DFT results

triclinic C8H12O4 in P-1, no. 2, 8 GPa | r2SCAN+D3(BJ) | lattice constant a 5.262 angstrom | unit-cell edge length b 5.397 angstrom | lattice constant c 5.825 angstrom | ρ_calc 1.872 g cm⁻³ | mean distance to the closest neighbouring atom 1.114 angstrom | shortest O–neighbor distance in the first coordination shell 0.973 angstrom
BaZn2As2 in P-3m1 | r2SCAN | lattice constant a 4.282 angstrom | lattice constant c 7.595 angstrom | ρ_calc 5.754 g cm⁻³ | mean distance to the closest neighbouring atom 2.711 angstrom | shortest Zn–neighbor distance in the first coordination shell 2.568 angstrom | distance from Zn to its farthest first-shell neighbor 2.585 angstrom